DFT results

## Hf6PdC4 [Cmcm, orthorhombic]
r2SCAN results
states at the Fermi level: 0.27 per eV per atom